Simulation summary

compound, case, method, remark, quadrupole coupling C_Q of ¹⁷O [MHz]
InGaZnO4 with an amorphous structure, "O atom (bonded to 3 In and 1 Zn; 3.39 Å from the defect) at interstitial H (charge -1; as H on metal; nearest metals Zn at 1.7 Å, In at 1.8 Å, Ga at 2.9 Å, Zn at 3.0 Å and In at 3.2 Å)", LAK on r2SCAN geometries, "such values missed their lab check; a learned potential made the glass; usually not the lowest form at this charge; includes a lasting rearrangement of the glass; the sign means little, as η is near 1", -1.66